Simulation summary

crystal	space group	system	method	result
CsInI2	P-3m1	-	DFT-PBE	length of lattice vector a 5.176 Å; unit-cell parameter c 8.931 Å; D_calc 4.019 g/cc; avg. NN distance rNN 3.663 Å
Pd8Ge3Si	Pmm2	at 16 GPa	DFT-r2SCAN	length of lattice vector a 4.220 Å; lattice parameter b 5.421 Å; unit-cell parameter c 7.170 Å; D_calc 11.11 g/cc; avg. NN distance rNN 2.495 Å; minimum first-shell distance around Pd 2.372 Å
TiMoSi2 (titanium molybdenum silicide)	P2_1/m, monoclinic	-2.4% uniaxial strain along [001]	DFT-PBEsol	length of lattice vector a 4.855 Å; lattice parameter b 4.021 Å; unit-cell parameter c 5.758 Å; D_calc 5.909 g/cc; avg. NN distance rNN 2.507 Å; minimum first-shell distance around Mo 2.515 Å
KNiTiF7 (potassium nickel titanium fluoride)	Cmcm, orthorhombic	-	PBE+U	length of lattice vector a 6.335 Å; lattice parameter b 10.86 Å; unit-cell parameter c 7.832 Å
GaAl2N3	P-3m1	+1.2% biaxial strain in the (0001) plane	DFT-PBE	length of lattice vector a 2.964 Å; unit-cell parameter c 14.33 Å; D_calc 5.050 g/cc; avg. NN distance rNN 2.079 Å; minimum first-shell distance around N 2.061 Å; longest N bond length in the first coordination shell 2.125 Å
K2MnHgF6 (potassium manganese mercury fluoride)	I4/mmm, tetragonal	-	PBE+U	length of lattice vector a 6.262 Å; unit-cell parameter c 8.841 Å
W2RuFe3	Ama2	+0.5% biaxial strain in the (010) plane	DFT-PBEsol	length of lattice vector a 7.767 Å; lattice parameter b 8.124 Å; unit-cell parameter c 4.781 Å; D_calc 14.01 g/cc; avg. NN distance rNN 2.454 Å; minimum first-shell distance around W 2.725 Å
HfZr3O8 (hafnium zirconium oxide)	P-4m2, tetragonal	-3% uniaxial strain along [001]	DFT-PBE	length of lattice vector a 3.628 Å; unit-cell parameter c 10.23 Å; D_calc 7.157 g/cc; avg. NN distance rNN 2.088 Å; minimum first-shell distance around O 2.085 Å; longest O bond length in the first coordination shell 2.091 Å